Simulation summary

low-density amorphous InGaZnO4 (5.53 g/cm³), Ga atom (bonded to 4 O; 3.94 Å from the defect) at interstitial H (charge -1; as H on metal; nearest metals In at 1.7 Å, Zn at 2.7 Å, In at 2.7 Å, Zn at 3.9 Å and Ga at 3.9 Å) by LAK on r2SCAN geometries (remark: such values missed their lab check; a learned potential made the glass; usually not the lowest form at this charge; includes a lasting rearrangement of the glass) => ⁷¹Ga QCC (C_Q) 10.8 MHz
SiCl4 on the clean (11-20) surface of 4H-polytype SiC, undissociated, 0.93 molecules/nm² by HSE06-D3//r2SCAN+rVV10 (remark: the same calculation in r2SCAN+rVV10 missed its lab check; at best metastable, as a reacted form is lower in r2SCAN+rVV10) => Ead (negative values indicate attraction to the surface) -0.90 eV
elementary step cyclo[C(C(C)(CH3))CCHC(CH3)(O)CHCH]* -> cyclo[C(C(C)(CH2))CCHC(CH3)(O)CHCH]* + H* on the Ru(10-11) surface by harmonic transition-state theory on optB88-vdW//rev-vdW-DF2 (remark: the same calculation in rev-vdW-DF2 missed its lab check on barriers) => log10 k_fwd (s⁻¹) at 200 °C 6.7, log10 k_fwd (s⁻¹) at 300 °C 7.7, log10 k_fwd (s⁻¹) at 400 °C 8.4, log10 of the site-normalized backward rate constant in s⁻¹ at unit coverages, 300 °C 6.0
slab of Si(100)-(2×1) with each dimer atom capped by one H and HF subsequently added at an areal density of 3.4 nm⁻², recoil ejection of SiF3 from the surface, COM kick to SiF3 along the outward normal, 1 Si-Si bond to slab, group's Si at depth 1.08 Å from topmost atom, A_cell = 1.18 nm², T = 0 K by r2SCAN+rVV10 on r2SCAN geometries (remark: the same calculation in r2SCAN missed its lab check on differences between elements' cohesive energies) => single-point removal energy of neutral SiF3 with no geometry optimization 3.37 eV
NaCl-type GaN with Lu substituting 16.7% of the cations, fully relaxed, single Ga40Lu8N48 SQS by r²SCAN (remark: not checked against measurements) => lattice constant a 4.331 Å
amorphous indium gallium zinc oxide with an atomic ratio of In:Ga:Zn = 1:3:2, Ga atom (bonded to 5 O; to 4 O without the defect; 3.31 Å from the defect) at an O vacancy (charge +2; the missing O was bonded to 1 In, 1 Ga and 1 Zn; nearest metals Zn at 2.4 Å, In at 2.5 Å, Ga at 2.8 Å, Zn at 3.1 Å and Zn at 3.3 Å) by LAK on r2SCAN geometries (remark: such values missed their lab check; a learned potential made the glass) => ⁷¹Ga QCC (C_Q) 19.0 MHz
transition state of the gas-phase ligand exchange CoCp2 + AlH3 → CoHCp + AlH2Cp, doublet path, step 1 of 2 by ωB97X-D3(BJ) => length of the Co–C bond that is cleaved in the reaction 2.08 Å, cobalt-carbon bond order from Mayer analysis for the bond that the reaction breaks 1.47, length of the Al–H bond that is cleaved in the reaction 1.61 Å, aluminum-hydrogen bond order from Mayer analysis for the bond that the reaction breaks 0.83, Co–H separation for the bond created by the reaction 2.36 Å, Co-H Mayer bond order (bond formed by the reaction) 0.13
amorphous indium gallium zinc oxide with an atomic ratio of In:Ga:Zn = 4:2:3, O atom (neighbours Ga at 1.94 Å (which has 5 O), Ga at 2.00 Å (5 O), In at 2.18 Å (5 O), In at 2.22 Å (6 O)), pristine structure from quench run 1, 1 eV line broadening, absolute energy scale set by the measured peak of ZnO by LAK with a full core hole on r2SCAN geometries (remark: such values missed their lab check; a learned potential made the glass) => oxygen K-edge photoabsorption onset (defined by σ reaching 0.25 Mb) 532.21 eV, spectral centroid Ec of the oxygen K-edge absorption in the range 528 to 548 eV 538.92 eV, oxygen K-edge absorption peak energy (1st of 4 peaks) 534.0 eV, O K-edge XAS peak position (peak 2 of 4) 537.8 eV, position of the 3rd of 4 oxygen K-edge X-ray absorption peaks 541.1 eV, O K-edge XAS peak position (4th of 4 peaks) 547.1 eV
cleavage of the SF2Br–F bond in gas-phase SF3Br by ωB97M-V//ωB97X-D3(BJ) (remark: not checked against measurements) => BDE(0 K) 3.75 eV
amorphous indium gallium zinc oxide with an atomic ratio of In:Ga:Zn = 2:1:1, In atom (bonded to 5 O; 4.00 Å from the defect) at interstitial H (charge -1; as a hydroxyl; nearest metals In at 2.5 Å, Zn at 2.5 Å, In at 2.6 Å, In at 2.6 Å and Zn at 2.7 Å) by LAK on r2SCAN geometries (remark: such values missed their lab check, which had only other elements; a learned potential made the glass; metals trap two of the electrons, and in HSE06 such forms are almost never as stable as charge +1) => ¹¹⁵In NMR quadrupolar coupling parameter C_Q 189 MHz
O vacancy near the interface of SiO2 on the polar faces of 4H-SiC, 4.0 Å into the a-SiO2 from interface 1, (0001) Si face of 4H-SiC in contact with SiO2, bonded to 2 Si by HISS (remark: one site in one model; one charge is only metastable; a nearby site is lower; a lower state of another sort isn't counted; the same calculation in HSE06 missed its lab check) => +2/+1 trap level above the valence band edge of 4H-SiC -0.04 eV
clean Mo(110) surface, H2 adsorbed, supercell area of 1.12 nm² by transition-state theory on r2SCAN+rVV10 => kB T² d ln k_des/dT for molecular desorption at 250 °C 0.45 eV, base-10 logarithm of the Arrhenius A factor for non-dissociative desorption in s⁻¹ at 250 °C 14.5, lg(k_des/s⁻¹), molecular desorption, T = 150 °C 9.2, lg(k_des/s⁻¹), molecular desorption, T = 250 °C 10.2, lg(k_des/s⁻¹), molecular desorption, T = 350 °C 10.9, lg(k_des/s⁻¹), molecular desorption, T = 450 °C 11.4